Simulation summary

4H-silicon carbide, O_C-P_C, 4H polytype, charge +1, C1 symmetry, atom: the defect's O, with 2 Si as neighbours | DFT-r2SCAN | maximum eigenvalue of the atom's 3×3 on-site Hessian block (all other atoms frozen): 36.3 eV/Å² | self-force constant along the middle principal axis with the rest of the lattice frozen: 9.98 eV/Å² | smallest eigenvalue of the on-site force-constant matrix with all other atoms held fixed: 6.30 eV/Å²
silicon, B_Si-Naᵢ, charge 0, C3v symmetry, atom: the defect's Na, with 1 B and 9 Si as neighbours | DFT-r2SCAN | maximum eigenvalue of the atom's 3×3 on-site Hessian block (all other atoms frozen): 9.87 eV/Å² | self-force constant along the middle principal axis with the rest of the lattice frozen: 9.82 eV/Å² | smallest eigenvalue of the on-site force-constant matrix with all other atoms held fixed: 9.16 eV/Å²
monoclinic hafnium oxide (space group P2₁/c), C_O-Ta_Hf, charge -1, at a 4-fold site of O, C1 symmetry, atom: the defect's C, with 1 Ta, 3 Hf and 3 O as neighbours | DFT-r2SCAN | maximum eigenvalue of the atom's 3×3 on-site Hessian block (all other atoms frozen): 33.2 eV/Å² | self-force constant along the middle principal axis with the rest of the lattice frozen: 18.1 eV/Å² | smallest eigenvalue of the on-site force-constant matrix with all other atoms held fixed: 15.9 eV/Å²
HZO (space group Pc), Mg_Hf-Hᵢ, polar orthorhombic phase, Hf and Zr in alternate (001) planes, charge -1, C1 symmetry, atom: the defect's H, with 1 O and 1 Zr as neighbours | DFT-r2SCAN | maximum eigenvalue of the atom's 3×3 on-site Hessian block (all other atoms frozen): 46.3 eV/Å² | self-force constant along the middle principal axis with the rest of the lattice frozen: 2.81 eV/Å² | smallest eigenvalue of the on-site force-constant matrix with all other atoms held fixed: 1.65 eV/Å² | harmonic zero-point energy difference (H minus D): 89 meV
low quartz (silica), As_Si-Oᵢ, charge -1, C1 symmetry, atom: the defect's O, with 1 Si and 1 As as neighbours | DFT-r2SCAN | maximum eigenvalue of the atom's 3×3 on-site Hessian block (all other atoms frozen): 30.8 eV/Å² | self-force constant along the middle principal axis with the rest of the lattice frozen: 28.7 eV/Å² | smallest eigenvalue of the on-site force-constant matrix with all other atoms held fixed: 5.23 eV/Å²
β-Si3N4 (space group P63/m), Hf on Si's site next to P on Si's site, charge -3, C1 symmetry, atom: the defect's P, with 2 N as neighbours | DFT-r2SCAN (remark: further local modes may be missing) | maximum eigenvalue of the atom's 3×3 on-site Hessian block (all other atoms frozen): 19.4 eV/Å² | self-force constant along the middle principal axis with the rest of the lattice frozen: 14.8 eV/Å² | smallest eigenvalue of the on-site force-constant matrix with all other atoms held fixed: 8.89 eV/Å²
wurtzite GaN (space group P63mc), Si on Ga's site next to interstitial N, charge 0, Cs symmetry, atom: the defect's N, with 1 N, 1 Si and 1 Ga as neighbours | DFT-r2SCAN | maximum eigenvalue of the atom's 3×3 on-site Hessian block (all other atoms frozen): 50.1 eV/Å² | self-force constant along the middle principal axis with the rest of the lattice frozen: 31.6 eV/Å² | smallest eigenvalue of the on-site force-constant matrix with all other atoms held fixed: 5.07 eV/Å²
β-Ga2O3 (space group C2/m), Be on Ga's site next to interstitial H, charge +1, at a 4-fold site of Ga, C1 symmetry, atom: the defect's H, with 1 O as neighbours | DFT-r2SCAN (remark: a nearby empty level may soften the modes too much) | maximum eigenvalue of the atom's 3×3 on-site Hessian block (all other atoms frozen): 46.6 eV/Å² | self-force constant along the middle principal axis with the rest of the lattice frozen: 3.47 eV/Å² | smallest eigenvalue of the on-site force-constant matrix with all other atoms held fixed: 1.25 eV/Å²